Cl₂Rb(100) (I4/mmm), d_slab = 6.7 Å by PBEsol -> conduction band minimum below the vacuum level 3.85 eV
Co₂NbPt (P4/mmm) by PBEsol+DMFT -> largest screened d-shell local moment in the paramagnetic phase 0.298 μ_B, largest instantaneous d-shell moment m_inst 1.725 μ_B
Pd₂Sc₃(110) (P4/mmm), d_slab = 6.9 Å by HSE06 -> calculated energy band gap 0.00 eV
KIn2ClBr2 (I4/mmm) by PBEsol -> static k value 22.5